Simulation summary

Within PBEsol, ordered Hf₀.₂₅Zr₀.₂₅Ti₀.₅TaGe in Amm2, orthorhombic (remark: doubtful: the cell and its end members may not have kept one structure) is found to have an energy relative to the composition-weighted average of HfTiTa₂Ge₂ and ZrTiTa₂Ge₂ in their I4mm forms of 0.206 meV per atom.